DFT results

With PW91, we obtain for Sc5Sn3 (#193) a formation energy of -0.69 eV atom⁻¹.
Calculations on Fe3PtSeTe3 (P3m1) with PBEsol (remark: doubtful) yield a density of states within about 0.2 eV of the Fermi energy of 0.975 states/eV per atom, a spin polarization near EF of -25.25 % and a maximum local spin moment of 1.758 Bohr magnetons.